PBEsol gives CaAl2Te4 in P4/nbm (remark: without LO-TO splitting) a top zone-centre optical mode of 364 cm-1.

PET-OMAD-S (machine-learned potential) gives KPbBi in P63mc (remark: without LO-TO splitting) a top zone-centre optical mode of 122 cm-1.

MACE-MPA-0 (machine-learned potential) gives NbCo3Al2 in P4/mmm (remark: without LO-TO splitting) a top zone-centre optical mode of 346 cm-1.

PBEsol gives MgRuIrGe in F-43m (remark: without LO-TO splitting) a top zone-centre optical mode of 352 cm-1.

optB88-vdW gives Ag2TcBr6 in R-3 (remark: without LO-TO splitting) a top zone-centre optical mode of 216 cm-1.

PET-OMat-S (machine-learned potential) predicts that Sr4Ag in Fdd2 (remark: without LO-TO splitting) has a top zone-centre optical mode of 127 cm-1.

PBEsol predicts that ordered Hf0.5Zr0.5TiAs in I4mm (remark: without LO-TO splitting) has a top zone-centre optical mode of 359 cm-1.

PET-OMat-S (machine-learned potential) gives CaMn2NP in Cmcm (remark: without LO-TO splitting) a top zone-centre optical mode of 686 cm-1.

PBEsol predicts that MgY2Se3 in I4/mmm (remark: without LO-TO splitting) has a top zone-centre optical mode of 244 cm-1.

PBEsol gives Ti5Ir6Zn in Immm (remark: without LO-TO splitting) a top zone-centre optical mode of 308 cm-1.

PET-OMat-S (machine-learned potential) predicts that BaPdBiSb in Cmcm (remark: without LO-TO splitting) has a top zone-centre optical mode of 173 cm-1.

PBEsol gives BaCaPb in P4/nmm (remark: without LO-TO splitting) a top zone-centre optical mode of 188 cm-1.

MACE-MPA-0 (machine-learned potential) gives CaLa2Ni2 in Cmmm (remark: without LO-TO splitting) a top zone-centre optical mode of 117 cm-1.

PBEsol predicts that CaMgZn2Al in I-4m2 (remark: without LO-TO splitting) has a top zone-centre optical mode of 278 cm-1.

PET-MAD-S 1.6 (machine-learned potential) predicts that HfTaNb in I4mm (remark: without LO-TO splitting) has a top zone-centre optical mode of 174 cm-1.

PBEsol predicts that Ba2Ta2O7 in C2/m (remark: without LO-TO splitting) has a top zone-centre optical mode of 912 cm-1.

r2SCAN predicts that FeIrGa in P-62m (remark: without LO-TO splitting) has a top zone-centre optical mode of 261 cm-1.

MACE-MPA-0+D3(BJ) (machine-learned potential) predicts that Rb2NaMnH6 in P-3m1 (remark: without LO-TO splitting) has a top zone-centre optical mode of 1462 cm-1.

PET-OMAD-S (machine-learned potential) predicts that MoPd8 in I4/mmm (remark: without LO-TO splitting) has a top zone-centre optical mode of 217 cm-1.

SevenNet-0 (machine-learned potential) gives MgTi4InN2 in P-6m2 (remark: without LO-TO splitting) a top zone-centre optical mode of 480 cm-1.

PET-OMat-S (machine-learned potential) gives Ti6MnP2 in P-62m (remark: without LO-TO splitting) a top zone-centre optical mode of 341 cm-1.

MACE-MPA-0 (machine-learned potential) predicts that CaZnO2 in Pnma (remark: without LO-TO splitting) has a top zone-centre optical mode of 578 cm-1.

MACE-MPA-0 (machine-learned potential) predicts that YZr4Ru5 in P4/mmm (remark: without LO-TO splitting) has a top zone-centre optical mode of 245 cm-1.

PBEsol predicts that Sc2MoO6 in P42/mnm (remark: without LO-TO splitting) has a top zone-centre optical mode of 816 cm-1.

PBEsol predicts that Fe3RhCo2 in P4/mmm (remark: without LO-TO splitting) has a top zone-centre optical mode of 284 cm-1.

PBEsol gives Ca3Mg2In3 in Immm (remark: without LO-TO splitting) a top zone-centre optical mode of 232 cm-1.

PET-OMAD-S (machine-learned potential) predicts that SrCaSn in F-43m (remark: without LO-TO splitting) has a top zone-centre optical mode of 145 cm-1.

EAM (force field) predicts that TaW2Mo in F-43m (remark: without LO-TO splitting) has a top zone-centre optical mode of 225 cm-1.

rVV10 gives PbZnSeTe in P3m1 (remark: without LO-TO splitting) a top zone-centre optical mode of 209 cm-1.

PBEsol predicts that IrNiCuAl in F-43m (remark: without LO-TO splitting) has a top zone-centre optical mode of 324 cm-1.

PBEsol gives FeW3 in Fm-3m (remark: without LO-TO splitting) a top zone-centre optical mode of 208 cm-1.

PBEsol gives Sc3CoAg2 in Cmmm (remark: without LO-TO splitting) a top zone-centre optical mode of 256 cm-1.